Hf5Al2C3 (hafnium aluminum carbide) (R-3m, rhombohedral); SevenNet-l3i5 (machine-learned potential); shear modulus (Hill average) 73.51 GPa; Young's modulus (Hill average) 187.9 GPa; elastic constant C11 254.3 GPa; elastic constant C12 100.6 GPa; elastic constant C13 90.61 GPa; elastic constant C33 208.1 GPa